Computed values

solid-to-gas transition of VF5, chain structure, space group Pnma, 8 formula units per primitive cell | r²SCAN-D4//rev-vdW-DF2 (remark: the same calculation in rev-vdW-DF2 missed its lab check on differences between like compounds) | static sublimation energy (no vibrations): 54.0 kJ/mol | sublimation enthalpy at 298 K (estimated as the static energy minus 2RT): 49.1 kJ/mol | D4 dispersion part of the static sublimation energy: 16.3 kJ/mol
sublimation 1/2 Ru2(C5H4Me)2(CO)4(s) → RuC8H7O2(g), P21/c molecular crystal with 2 formula units in the primitive unit cell | rev-vdW-DF2 (remark: this method missed its lab check on differences between like compounds; this functional's sublimation energies depend on the pseudopotentials) | static sublimation energy (no vibrations): 197.6 kJ/mol | sublimation enthalpy at 298 K (estimated as the static energy minus 2RT): 192.6 kJ/mol
sublimation 1/2 Ga2(C2H7N2)2(Me)4(s) → GaC4H13N2(g) (C2H7N2 has SMILES CN(C)[NH-]), P-1 phase, molecular solid, 1 formula unit in each primitive cell | PBE0-D4//rev-vdW-DF2 (remark: the same calculation in rev-vdW-DF2 missed its lab check on differences between like compounds) | static sublimation energy (no vibrations): 141.1 kJ/mol | sublimation enthalpy at 298 K: 133.3 kJ/mol
the sublimation Cu2(iPr-guan)2(s) → Cu2(iPr-guan)2(g), molecular crystal, space group C2221, 2 formula units per primitive cell | r²SCAN-D4//rev-vdW-DF2 (remark: the same calculation in rev-vdW-DF2 missed its lab check on differences between like compounds) | static sublimation energy (no vibrations): 119.3 kJ/mol | sublimation enthalpy at 298 K: 115.7 kJ/mol | D4 dispersion part of the static sublimation energy: 86.9 kJ/mol
solid Co(C8H5F3NO)3 (C8H5F3NO has SMILES [O-]C(=Cc1ccccn1)C(F)(F)F), P21/c molecular crystal with 4 formula units in the primitive unit cell | r²SCAN+rVV10//rev-vdW-DF2 (remark: the same calculation in rev-vdW-DF2 missed its lab check on differences between like compounds) | static sublimation energy (no vibrations): 183.9 kJ/mol | sublimation enthalpy at 298 K (estimated as the static energy minus 2RT): 179.0 kJ/mol
solid-to-gas transition of W2(O2CCF3)4, molecules joined by long bonds, space group P-1, 1 formula unit per primitive cell, hypothetical packing copied from the Mo analogue | r²SCAN+rVV10//rev-vdW-DF2 (remark: the same calculation in rev-vdW-DF2 missed its lab check on differences between like compounds) | static sublimation energy (no vibrations): 171.7 kJ/mol | sublimation enthalpy at 298 K: 165.0 kJ/mol
solid Ga(C9H15N2)(Me)2 (C9H15N2 has SMILES CC(C)(C)NCc1ccc[n-]1), molecular crystal, space group P21/c, Z = 4 in the primitive cell, hypothetical structure based on the Al analogue | PBE0-D4//rev-vdW-DF2 (remark: the same calculation in rev-vdW-DF2 missed its lab check on differences between like compounds) | static sublimation energy (no vibrations): 112.9 kJ/mol | sublimation enthalpy at 298 K (estimated as the static energy minus 2RT): 107.9 kJ/mol | D4 dispersion part of the static sublimation energy: 97.8 kJ/mol
sublimation of 2 CrO2F2(s) to Cr2F4O4(g), layered crystal, P21/c, 4 formula units in the primitive cell | rev-vdW-DF2 (remark: this method missed its lab check on differences between like compounds; the volume may be wrong, to judge by measurements; the crystal's bond lengths may be wrong, to judge by measurements; this functional's sublimation energies depend on the pseudopotentials) | static sublimation energy (no vibrations): 89.0 kJ/mol | sublimation enthalpy at 298 K: 83.1 kJ/mol
solid Hf(C11H19O2)4 (C11H19O2 has SMILES CC(C)C(=O)C=C([O-])CC(C)(C)C), C2/c molecular crystal with 2 formula units in the primitive unit cell | rev-vdW-DF2 (remark: this method missed its lab check on differences between like compounds; this functional's sublimation energies depend on the pseudopotentials) | static sublimation energy (no vibrations): 202.8 kJ/mol | sublimation enthalpy at 298 K: 200.6 kJ/mol | energy to separate the crystal into unrelaxed molecules: 214.1 kJ/mol | energy change of a free molecule on relaxing from its shape in the crystal: -11.3 kJ/mol
the sublimation 1/4 Zn4(OtBu)4(Et)4(s) → ZnC6H14O(g), molecular crystal, space group P-1, 2 formula units per primitive cell, an ordered model of a disordered crystal | PBE0-D4//rev-vdW-DF2 (remark: the same calculation in rev-vdW-DF2 missed its lab check on differences between like compounds) | static sublimation energy (no vibrations): 157.8 kJ/mol | sublimation enthalpy at 298 K (estimated as the static energy minus 2RT): 152.8 kJ/mol
sublimation Al2(NEt2)2H4(s) → Al2(NEt2)2H4(g), P21/c molecular crystal with 2 formula units in the primitive unit cell | r²SCAN-D4//rev-vdW-DF2 (remark: the same calculation in rev-vdW-DF2 missed its lab check on differences between like compounds) | static sublimation energy (no vibrations): 83.2 kJ/mol | sublimation enthalpy at 298 K: 79.3 kJ/mol | D4 dispersion part of the static sublimation energy: 51.9 kJ/mol
the sublimation Ti2(OiPr)6Cl2(s) → Ti2(OiPr)6Cl2(g), molecular crystal, space group P43212, 4 formula units per primitive cell | PBE0-D4//rev-vdW-DF2 (remark: the same calculation in rev-vdW-DF2 missed its lab check on differences between like compounds) | static sublimation energy (no vibrations): 116.0 kJ/mol | sublimation enthalpy at 298 K: 113.0 kJ/mol | D4 dispersion part of the static sublimation energy: 121.8 kJ/mol